DFT results

Compound; System; Theory; Remark; Quadrupole coupling C_Q of ¹⁷O [MHz]
low-density amorphous InGaZnO4 (5.53 g/cm³); O atom (bonded to 2 In and 1 Ga at 1.86 to 2.13 Å), pristine structure from quench run 2; HSE06 on r2SCAN geometries; "such values missed their lab check; a learned potential made the glass"; 5.20